Simulation summary

Q: What does r2SCAN give for alpha-pentatantalum trisilicide?
A: The electronic DOS in a window of about ±0.4 eV centered on the Fermi energy is 0.351 states/eV per atom.